Calculated properties

We ran PBEsol on HSE06 geometries on a substitutional Ni impurity at the Hf site (NiHf) in HfSiO4 (I41/amd) (charge -2, spin 1, about C2v symmetry, nucleus: Si with 4 O at 1.61 to 1.63 Å, 2.71 Å from the atom with the most spin) (remark: the isotropic part lacks core polarization) and found that its isotropic part of the ²⁹Si hyperfine tensor is 2.60 MHz and its b(²⁹Si) (A∥ = a + 2b) is -0.57 MHz.
When a substitutional Zn impurity at the Ti site (ZnTi) in anatase TiO2 (charge 0, atom: Zn with 5 O at 1.94 to 2.15 Å, part of the defect) is calculated with HSE06 ΔSCF on r²SCAN geometries (remark: such values missed their lab check, which had only other elements; metastable, as the same atoms form a lower defect), the Zn 2p binding energy minus that of zinc substituting for titanium in charge state -2 is 0.50 eV.
We ran PBEsol on HSE06 geometries on an O vacancy with added H (charge -1; 0.3 Å into the amorphous HfO2 from the interface; nearest its centre are H at 0.0 Å, Al at 1.6 Å and Hf at 2.0 Å) in a stack of all-amorphous HfO2-on-Al2O3 stack (remark: atoms' shifts narrowly missed their lab check; one small model of the interface; includes a wider rearrangement of the stack) and found that its defect-induced initial-state Al 2p core-level shift for one atom 1.6 Å from the defect center is 0.25 eV, its defect-induced initial-state Hf 4f core-level shift for one atom 2.0 Å from the defect center is -0.03 eV, its mean defect-induced chemical shift of the oxygen 1s binding energy (initial state, 2 atoms at 2.5 Å from the defect centre) is -0.01 eV, its initial-state O 1s core-electron binding energy shift (ΔCEBE) induced by the defect on one atom lying 2.6 Å from its centre, the lower in value of 2 classes at that radius is -0.07 eV, its initial-state contribution to the defect-induced O 1s binding-energy shift ΔEB of an individual atom 2.6 Å from the defect center (algebraically higher of 2 distinct shifts at that distance) is 0.04 eV and its defect-induced initial-state Al 2p core-level shift for one atom 2.6 Å from the defect center is -1.07 eV.
When CHF3 adsorbate on a clean In0.5Ga0.5As(110) substrate (molecular adsorption, coverage 0.69 nm⁻²) is calculated with ωB97M-V//r²SCAN+rVV10 (remark: the same calculation in r2SCAN+rVV10 missed its lab check; the alloy is an ordered stand-in), the binding energy to the surface (negative if bound) is -0.34 eV.
When a substitutional K impurity at the Y site (KY) in YAl3N4 (Cm) (alloy with ordered site occupancies) is calculated with r²SCAN with HSE06 band edges (remark: such peaks were too low in GaN), the emission peak energy for radiative hole capture in charge state -2 is 1.46 eV.
When an additional O atom in a-Ru50Ti50 (single supercell, lowest-energy position, d(Ti) = 1.92, 1.98, 2.06, 2.09 Å) is calculated with DFT-r2SCAN (remark: a learned potential made the glass), the O Bader charge is -1.31 e, the est. partial vol. of O is 5.5 Å³ and the maximum host-atom displacement (Ru atom) is 1.32 Å.
We ran PBEsol on r²SCAN+rVV10 geometries on a slab of Pca2_1 Hf0.5Zr0.5O2(111) in contact on both sides with the (111) surface of short-circuited rhodium electrodes (6 cation planes thick, ordered alloy, fcc Rh strained to fit the film, abrupt single-domain model, polarization counted from cubic fluorite, with 1 O removed for each outermost cation at its top interface) (remark: not checked against measurements) and found that its Δ[(φn,top + φn,bottom)/2] between polarization states (up − down) is -0.21 eV and its areal energy difference ΔE/A (polarised up minus polarised down) is 0.39 J/m2.
We ran r²SCAN-D4//ωB97X-D3(BJ) on the reactant complex of the gas-phase abstraction Ir(Me-amd)(CO)2 + OH → Ir(CH3NC(CH3)NCH2)(CO)2 + H2O (doublet; Me-amd: N,N'-dimethylacetamidinate) (remark: not checked against measurements) and found that its enthalpy minus the summed enthalpies of the isolated reactants, all at 298 K is -136.0 kJ mol⁻¹.
We ran r²SCAN on HSE06 geometries on a substitutional Sn impurity at the Zr site (SnZr) in monoclinic ZrO2 (charge -1, spin 1/2, about C1 symmetry, nucleus: Zr with 7 O at 2.07 to 2.27 Å, 3.52 Å from the atom with the most spin) (remark: this charge is never the stable one; the isotropic part is numerically unsure by about 3 MHz; the isotropic part lacks core polarization; in a test radical the isotropic part was over 25% off the all-electron value) and found that its a_iso(⁹¹Zr) is 4.50 MHz.
When gaseous LaCl2(OtBu) (name: (tert-butoxo)dichlorolanthanum) is calculated with ωB97X-D3(BJ), the zero-point energy is 3.470 eV.
We ran r²SCAN+rVV10 on the ligand transfer F* + Al(CH3)3 → CH3* + AlF(CH3)2, which hands CH3 to a top Zr atom (originally bonded to 6 F; already with 1 CH3 in place of as many F) on ZrF4(100) in the β phase (cell area 1.54 nm²) and found that its ZPE(TS) − ZPE(adsorbed state) is -0.02 eV, its ΔZPE of the transition state relative to the separated reactants is 0.03 eV and its zero-point correction to the adsorption energy before reaction is 0.05 eV.
When pyridine adsorbed on bare tetragonal W2N(001), of the β-Mo2N type (molecular adsorption, coverage 0.68 nm⁻²) is calculated with r²SCAN+rVV10 (remark: the surface is metastable, as it has a lower form), the shortest interfacial C-W bond, adsorbate C to substrate W is 2.21 Å, the shortest interfacial N-W bond, adsorbate N to substrate W is 2.08 Å, the largest C-C bond length change, adsorbed minus free molecule is 0.106 Å and the largest adsorption-induced change in C-N bond length is 0.080 Å.
We ran PBEsol on HSE06 geometries on C on Si's site next to Ti on Si's site in beta-Si3N4 (P63/m) (charge -3, spin 1/2, about C1 symmetry, nucleus: Si with 4 N at 1.67 to 1.76 Å, 3.03 Å from the atom with the most spin) and found that its N↑ − N↓ in the atom's Voronoi cell is 0.007 electrons.
We ran PBEsol (partly with r²SCAN force constants) + T-matrix and Boltzmann transport on a substitutional Mo impurity at the Si site (MoSi) in 4H-SiC (4H, Si(k) site, charge state +1, 1 unpaired electron, free-carrier scattering neglected, defect concentration 1×10²⁰ cm⁻³) (remark: the same calculation in r2SCAN missed its lab check on dopants that give free carriers; leaves out scattering by the defect's spin or reorientation; rough, as its electronic state depends on the k-points; the force constants are rough; sensitive to a small gap between the defect's levels) and found that its average defect scattering rate of 2 THz phonons from mass contrast alone is 0.59 ns⁻¹, its average defect scattering rate of 3 THz phonons from mass contrast alone is 4.2 ns⁻¹, its average defect scattering rate of 4 THz phonons from mass contrast alone is 25 ns⁻¹, its average defect scattering rate of 6 THz phonons from mass contrast alone is 300 ns⁻¹, its average defect scattering rate of 8 THz phonons from mass contrast alone is 75 ns⁻¹ and its average defect scattering rate of 12 THz phonons from mass contrast alone is 59 ns⁻¹.
We ran LAK with a full core hole on r²SCAN geometries on an O atom (of a hydroxyl; neighbours Zn at 2.05 Å (which has 5 O), In at 2.16 Å (6 O), In at 2.63 Å (6 O); H at 0.975 Å; 0.97 Å from the defect) at interstitial H (charge +1; as a hydroxyl; nearest metals Zn at 2.4 Å, Ga at 2.5 Å, In at 2.6 Å, In at 2.9 Å and Ga at 3.0 Å) in amorphous phase of In-Ga-Zn-O with 3:2:1 cation stoichiometry (remark: such values missed their lab check; a learned potential made the glass) and found that its shift in the O K-edge absorption threshold with respect to the same atom without the defect is 1.78 eV and its E_centroid(with defect) − E_centroid(without defect) for the same atom's O K-edge absorption is 0.86 eV.
When the band of the umbrella of CH3 bonded to N (one mode per cell) at the reacting site before the step O-Hf(NEtMe)(OH)2* + H2O → O-Hf(OH)3* + HNEtMe (earlier: Hf(NEtMe)4 binds at O-H and loses NEtMe as HNEtMe, then H2O replaces the grafted group's NEtMe with OH, releasing HNEtMe (twice)) on α-cristobalite SiO2(101) with 4.9 single silanols per nm² (1.6 nm² cell) is calculated with DFT-PBEsol (remark: not checked against measurements; rough, from few k-points), the IIR per cell (in-plane, x + y) is 1.3 km/mol.
We ran r²SCAN ΔSCF on a S–H defect pair (S_As–H_i) in ZB GaAs (charge 0, atom: As with 4 Ga at 2.42 to 2.46 Å, 2.9 Å from the defect) (remark: such values missed their lab check; one k-point can split like atoms by about 0.3 eV) and found that its ΔBE(As 3d) vs. defect-free bulk is -0.13 eV, its initial-state As 3d binding-energy shift with respect to the pristine crystal is -0.15 eV and its final-state contribution to the As 3d core-level shift relative to the perfect crystal is 0.02 eV.
When lone Cd atom on a substrate-free pristine 1T-PtS2 single layer is calculated with r²SCAN+rVV10 (remark: this method missed its lab check; may not be converged; the highest hop lies on one face, not in the crossing), the transition-state energy relative to the isolated atom, for passage through the sheet is 2.64 eV and the formation energy of the pass-through transition state, referenced to bulk Cd is 3.97 eV.
When gaseous Si(CF3)F (name: fluoro(trifluoromethyl)silicon) is calculated with G0W0@ωB97X-D3(BJ)//ωB97X-D3(BJ), the ionization energy of occupied level 7, counted from the highest, degenerate levels grouped is 20.0 eV.
When a Zn atom (neighbours O at 1.95, 1.95 and 1.97 Å; H at 1.61 Å; nearest metal Ga at 2.89 Å; 1.61 Å from the defect) at interstitial H (charge -1; as H on metal; nearest metals Zn at 1.6 Å, Ga at 1.7 Å, Ga at 3.0 Å, Ga at 3.1 Å and Ga at 3.6 Å) in amorphous gallium-zinc oxide (5:1 Ga:Zn) is calculated with HSE06 on r²SCAN geometries (remark: such values missed their lab check; a learned potential made the glass; usually not the lowest form at this charge), the ⁶⁷Zn quadrupole coupling constant (C_Q) is -14.5 MHz and the ηQ is 0.81.
When a 3-atom niobium nucleus on the surface of monolayer WS2 (most stable structure that is 3D or stands on the surface) is calculated with r²SCAN+rVV10, the minimum Nb-Nb interatomic distance in the cluster is 2.29 Å, the d_min to surface S is 2.52 Å, the qB(cluster) is 0.91 e, the net spin magnetization of the cluster by Hirshfeld partitioning is 0.9 Bohr magnetons and the cluster–substrate binding energy excluding the relaxation of the detached cluster (positive = bound) is 2.62 eV.
When a shorted capacitor of polar (Pca21) Hf0.5Zr0.5O2 (001) between W(110) electrodes (8 cation planes thick, ordered alloy, bcc W strained to fit the film, abrupt single-domain model, polarization counted from cubic fluorite, with Mg in place of all the outermost cations and 1 O removed for each outermost cation at its top interface, polarized toward the top interface) is calculated with r²SCAN+rVV10 (remark: not checked against measurements; the film became distorted at an interface), the change in the top electron barrier on going from the stoichiometric to the off-stoichiometric interface is 0.29 eV.
We ran r²SCAN+rVV10 on the band of the wag of SH2 bonded to Zn (mixed with the rock of SH2 bonded to Zn; the higher in wavenumber of 2 such; one mode per cell) at the reacting site after the step S-H* + HfCl4 → S-HfCl3* + HCl on one-third dissociated H2S monolayer on zinc-blende ZnS(110) (one molecule per surface Zn, fragments SH and H) (simulation cell of 1.2 nm²) (remark: the product may have lower forms) and found that its harmonic normal-mode frequency is 543 cm⁻¹ and its harmonic wavenumber after deuteration (H → D) is 392 cm⁻¹.
When the equilibrium [WO3(OH)]⁻ + C3H6O3 ⇌ [WO2(C3H4O3)(OH)(H2O)]⁻ in aqueous solution (ligand, in any protonation state: L-lactate) is calculated with PBE0-D3(BJ)/SMD//B3LYP-D4 with 12 explicit outer waters (remark: not checked against measurements, and ωB97M-V/SMD's mean absolute error on binding constants is 2.5 log units), the decadic logarithm of Keq at 25 °C is 6.5.